vacuum-separated HfO2 (111) slab containing 6 cation planes and constructed from the non-centrosymmetric orthorhombic structure (space group Pca2_1), polar axis c, 1×2 cell, with 2 × (OH⁻ added on the positive face and H⁺ added on the negative face) per 90 Å² cell; r2SCAN+rVV10 (remark: not checked against measurements); bulk-normalized polar displacement at the slab center (component along the bulk polarization) 103 %; magnitude of the in-plane cation–anion polar displacement at the film center 0.234 angstrom; cation off-centering with respect to the anion sublattice in the middle of the film, toward the positive face 0.180 angstrom
vacuum-separated ZrO2 (001) slab containing 3 cation planes and constructed from the non-centrosymmetric orthorhombic structure (space group Pca2_1), polar axis c, with 1 × (OH⁻ added on the positive face and H⁺ added on the negative face) per 27 Å² cell; r2SCAN+rVV10 (remark: not checked against measurements); bulk-normalized polar displacement at the slab center (component along the bulk polarization) 114 %; magnitude of the in-plane cation–anion polar displacement at the film center 0.028 angstrom; cation off-centering with respect to the anion sublattice in the middle of the film, toward the positive face 0.330 angstrom
(0001) slab in vacuum with 6 cation layers cleaved from bulk wurtzite GaN (space group P6_3mc), 2×2 cell, with 3 × (NH2⁻ added on the positive face and H⁺ added on the negative face) per 35 Å² cell; r2SCAN+rVV10 (remark: not checked against measurements); bulk-normalized polar displacement at the slab center (component along the bulk polarization) 101 %; magnitude of the in-plane cation–anion polar displacement at the film center 0.000 angstrom; cation off-centering with respect to the anion sublattice in the middle of the film, toward the positive face 0.647 angstrom
vacuum-separated Hf0.5Zr0.5O2 (100) slab containing 6 cation planes and constructed from the non-centrosymmetric orthorhombic structure (space group Pca2_1), polar axis c, Hf and Zr in alternate planes, at +3% biaxial strain, bare; r2SCAN+rVV10 (remark: not checked against measurements; it may have no barrier to the lower form; only metastable); bulk-normalized polar displacement at the slab center (component along the bulk polarization) 84 %; magnitude of the in-plane cation–anion polar displacement at the film center 0.229 angstrom; cation off-centering with respect to the anion sublattice in the middle of the film, toward the positive face 0.008 angstrom